Simulation summary

With PBEsol on HSE06 geometries, we obtain for Ag at a substitutional site adjacent to H at an interstitial site in Si (charge 0, spin 1, about C3v symmetry, nucleus: Si with 3 Si at 2.32 to 2.33 Å and 1 Ag at 2.44 Å, with the most spin, mean of 3 alike) (remark: not fully relaxed; the isotropic part lacks core polarization) a ²⁹Si a_iso of -31.1 MHz and a silicon-29 dipolar hyperfine coupling constant (A∥ − A_iso)/2 of -14.1 MHz. With RPBE//r²SCAN+rVV10, we obtain for the etch step CH3Cl(g) → CH3 (on 1 O) + Cl (on 1 Al), with the surface's O-Al and O-Al formed (CH3Cl breaking its C-Cl bond) on α-Al₂O₃ (0001), clean surface (1.37 nm² cell) (remark: not checked against measurements) an intrinsic barrier from the adsorbed state of 1.26 eV, a TS energy relative to separated reactants of 0.91 eV and an activation barrier in the reverse direction of 1.94 eV.